Task: estimate the r²SCAN+rVV10 result for K$_4$CrNp$_3$S$_8$ (R$\bar{3}$m, rhombohedral).
Answer: formation energy from the elements -1.7 eV per atom

Q: What does r²SCAN+rVV10 give for Ba$_4$TaP$_4$ (P4$_2$/nmc, tetragonal)?
A: The cell volume per atom is 32 Å3/atom.

Task: estimate the r²SCAN+rVV10 result for C$_{20}$H$_{15}$N$_3$O (P$\bar{1}$, triclinic).
Answer: carbon 2p occupation number per atom 2.8, occupied C 2p band center relative to the valence band maximum -4.80 eV, hydrogen 1s occupation number per atom 0.7, occupied H 1s band center relative to the valence band maximum -5.84 eV, oxygen 2p occupation number per atom 4.6 and occupied O 2p band center relative to the valence band maximum -3.58 eV

Task: estimate the r²SCAN+U shifted to the HSE06 gap result for Ba4FeTaO8 (Cmmm).
Answer: refractive index at 589 nm for light polarized along a 2.08, RI at 589 nm (along b) 2.14 and refractive index n in the crystallographic c direction at λ = 589 nm 2.08

Q: What does r²SCAN+rVV10 shifted to the HSE06 gap give for Rb$_2$AgBr$_3$Cl (Amm2, orthorhombic)?
A: The n(0) is 2.17, the electronic contribution to the dielectric constant is 4.73, the refractive index n (λ = 589 nm) is 1.73, the optical birefringence (λ → ∞) is 0.771, the birefringence at 589 nm is 0.231 and the E$_{onset}$ (direct absorption, α = 1/μm) is 1.38 eV.

Q: What does r²SCAN give for V$_3$Rh$_2$Ir (Cmmm, orthorhombic)?
A: The stiffness coefficient c$_{44}$ is 130 GPa, the stiffness coefficient c$_{55}$ is 132 GPa and the stiffness coefficient c$_{66}$ is 182 GPa.

Q: What does r²SCAN give for YCoSi3 (I4mm)?
A: The bare plasma frequency ω$_{pl}$ is 4.03 eV, the RMS Fermi velocity is 5.86 ×10⁵ m/s, the ρλ is 19.0 ×10⁻¹⁶ Ω m², the lowest plasma frequency ω$_p$ is 3.60 eV, the maximum Drude plasma frequency is 4.22 eV and the resistivity scaling figure of merit ρλ for the best axis is 19.0 ×10⁻¹⁶ Ω m².

Task: estimate the r²SCAN result for YCuAl$_2$ (Cmcm, orthorhombic).
Answer: Re(ε) at 633 nm -0.38 and imaginary permittivity ε″ at 633 nm 11

Q: What does r²SCAN give for Mg$_7$Au$_2$ (P$\bar{3}$m1, trigonal)?
A: The imaginary part of the interband dielectric function at 3 eV is 6.1 and the imaginary part of the interband dielectric function at 5 eV is 1.8.

Q: What does r²SCAN give for Y2PtCu (Pmc21)?
A: The bare Drude plasma energy is 3.29 eV, the smallest principal value of unscreened ħω_p is 2.88 eV, the lowest plasmon energy is 12.66 eV, the Q$_{LSP}$ (−ε′/ε″) at 633 nm is 0.42, the fraction of incident sunlight absorbed by an opaque specimen is 41 % and the light transmittance τ$_v$ of a 10 nm layer is 38 %.

Q: What does r²SCAN give for SrPdGe$_2$ (Cmcm, orthorhombic)?
A: The bare plasma frequency ω$_{pl}$ is 4.86 eV, the RMS Fermi velocity is 6.69 ×10⁵ m/s, the ρλ is 14.5 ×10⁻¹⁶ Ω m², the lowest plasma frequency ω$_p$ is 3.14 eV, the maximum Drude plasma frequency is 5.92 eV and the resistivity scaling figure of merit ρλ for the best axis is 9.73 ×10⁻¹⁶ Ω m².

Task: estimate the r²SCAN+SOC result for C$_8$H$_{14}$N$_4$O (P$\bar{1}$, triclinic).
Answer: valence-band spin splitting Δ$_v$ 0.00 meV, valence-band spin-splitting strength α$_v$ 0.00 eV Å, conduction-band spin splitting 0.00 meV and conduction-band spin-splitting constant α 0.00 eV Å

Task: estimate the r²SCAN result for ScHf$_2$InN (P4/mmm, tetragonal).
Answer: formation energy from the elements -1.0 eV per atom

Q: What does r²SCAN+U give for Mg$_{14}$NiVO$_{16}$ (Pmmm, orthorhombic)?
A: The electric field gradient V$_{zz}$ at Ni is -1.19 ×10²¹ V/m², the EFG asymmetry (Ni) is 0.10, the Ni NQCC (absolute value) is 4.68 MHz, the frequency of the uppermost Ni NQR line is 2.34 MHz, the electric field gradient V$_{zz}$ at V is -1.15 ×10²¹ V/m² and the EFG asymmetry (V) is 0.53.

Task: estimate the r²SCAN result for apatite-type Ba$_5$Os$_3$O$_{15}$Cl.
Answer: average Bader charge of Ba 1.66 e, average Bader charge of Os 2.63 e, average Bader charge of Cl -0.83 e and average Bader charge of O -1.03 e

Q: What does r²SCAN give for BaNiAgP (P4/nmm)?
A: The hyperbolic window width is 0.00 eV and the interband ε$_2$ averaged over 800–2500 nm is 20.

Task: estimate the r²SCAN result for Sr$_2$SiO$_4$ (P2$_1$/m, monoclinic).
Answer: m$_e$*[010] 0.42 mₑ, effective mass of electrons at an angle of 4° to the normal of the (100) plane 0.49 mₑ and electron mass 4° off the c-axis 0.53 mₑ

Task: estimate the HSE result for La$_2$TeO$_5$ (P2$_1$/c, monoclinic).
Answer: theoretical E$_{gap}$ 4.0 eV

Task: estimate the r²SCAN result for Sc$_4$IrPt$_2$ (R$\bar{3}$m, rhombohedral).
Answer: abs. cross section per particle volume (small sphere in water, 400–700 nm) 20 μm²/μm³ and abs. cross section per particle volume (small sphere in water, 700–1350 nm) 4.7 μm²/μm³

Task: estimate the r²SCAN+rVV10 result for Bi$_2$CuScSe$_5$ (Cmc2$_1$, orthorhombic).
Answer: selenium 4p occupation number per atom 4.6 and occupied Se 4p band center relative to the valence band maximum -2.89 eV

Task: estimate the r²SCAN result for monoclinic K2RuCl4F2 (C2/m, monoclinic).
Answer: average QTAIM atomic volume of K 21.1 Å3, average QTAIM atomic volume of Ru 11.8 Å3, average QTAIM atomic volume of Cl 29.0 Å3 and average QTAIM atomic volume of F 16.0 Å3

Task: estimate the r²SCAN result for Ba3Ag2Sn7 (Cmmm).
Answer: imaginary part of the interband dielectric function at 0.5 eV 88, imaginary part of the interband dielectric function at 0.75 eV 61, imaginary part of the interband dielectric function at 1 eV 40, imaginary part of the interband dielectric function at 1.25 eV 28, imaginary part of the interband dielectric function at 1.5 eV 21 and imaginary part of the interband dielectric function at 2 eV 15

Q: What does r²SCAN give for ZnSn$_4$ (I4/mmm, tetragonal)?
A: The imaginary part of the interband dielectric function at 0.5 eV is 108, the imaginary part of the interband dielectric function at 0.75 eV is 80, the imaginary part of the interband dielectric function at 1 eV is 53, the imaginary part of the interband dielectric function at 1.25 eV is 31, the imaginary part of the interband dielectric function at 1.5 eV is 19 and the imaginary part of the interband dielectric function at 2 eV is 9.3.

Task: estimate the r²SCAN+U result for Li$_2$Mn$_3$SbO$_8$ (P$\bar{1}$, triclinic).
Answer: minimum Li–O interatomic distance 1.91 Å, minimum Mn–O interatomic distance 1.91 Å and minimum Sb–O interatomic distance 1.94 Å